- gaseous Ni(MeCp)H, name: hydrido(methylcyclopentadienyl)nickel: G0W0@ωB97X-D3(BJ)//ωB97X-D3(BJ) (remark: not checked against measurements) binding energy of occupied level 13, counted from the highest, with levels of like energy grouped 12.7 eV, binding energy of occupied level 14, counted from the highest, with levels of like energy grouped 12.7 eV, binding energy of occupied level 15, counted from the highest, with levels of like energy grouped 13.1 eV, binding energy of occupied level 16, counted from the highest, with levels of like energy grouped 13.1 eV, binding energy of occupied level 17, counted from the highest, with levels of like energy grouped 13.7 eV, binding energy of occupied level 18, counted from the highest, with levels of like energy grouped 13.7 eV
- gaseous YCl2(NHtBu), name: (tert-butylamido)dichloroyttrium: G0W0@ωB97X-D3(BJ)//ωB97X-D3(BJ) (remark: not checked against measurements) binding energy of occupied level 13, counted from the highest, with levels of like energy grouped 15.6 eV, binding energy of occupied level 14, counted from the highest, with levels of like energy grouped 16.2 eV, binding energy of occupied level 15, counted from the highest, with levels of like energy grouped 18.5 eV, binding energy of occupied level 16, counted from the highest, with levels of like energy grouped 22.6 eV, binding energy of occupied level 17, counted from the highest, with levels of like energy grouped 23.6 eV, binding energy of occupied level 18, counted from the highest, with levels of like energy grouped 23.9 eV
- gaseous GeMe2I, name: iododimethylgermanium: G0W0@ωB97X-D3(BJ)//ωB97X-D3(BJ) (remark: not checked against measurements) binding energy of occupied level 13, counted from the highest, with levels of like energy grouped 20.8 eV, binding energy of occupied level 14, counted from the highest, with levels of like energy grouped 22.5 eV, binding energy of occupied level 15, counted from the highest, with levels of like energy grouped 23.1 eV
- gaseous Ir(PF3), name: (trifluorophosphine)iridium: G0W0@ωB97X-D3(BJ)//ωB97X-D3(BJ) (remark: not checked against measurements) binding energy of occupied level 13, counted from the highest, with levels of like energy grouped 22.4 eV, binding energy of occupied level 14, counted from the highest, with levels of like energy grouped 38.0 eV, binding energy of occupied level 15, counted from the highest, with levels of like energy grouped 39.6 eV